Computed values

Within DFT (PBEsol), Mo₃Si₄ (I4/mmm) is found to have a shear modulus of 172 GPa and a Young's modulus of 412 GPa.
Within r2SCAN+rVV10, RaCaNi (P2₁/m) is found to have a shear modulus of 7 GPa and a Young's modulus of 19 GPa.
Within r2SCAN+rVV10, Ga₃SiCN₃ (Pmn2₁) is found to have a shear modulus of 132 GPa and a Young's modulus of 328 GPa.
Mn2GeO4 (Pnma) was studied in r2SCAN+U, where its shear modulus equals 47 GPa and its Young's modulus equals 124 GPa.
Li₃Cr₃TiO₈ (R3̄m) was studied in r2SCAN+U, where its shear modulus equals 71 GPa and its Young's modulus equals 177 GPa.
CaReB4 (Cmmm) was studied in DFT (r2SCAN), where its shear modulus equals 189 GPa and its Young's modulus equals 436 GPa.
ScZr₂Sb (I4̄) was studied in DFT (r2SCAN), where its shear modulus equals 47 GPa and its Young's modulus equals 121 GPa.
Within r2SCAN+rVV10, Cu2GeTe2S (Cc) is found to have a shear modulus of 26 GPa and a Young's modulus of 69 GPa.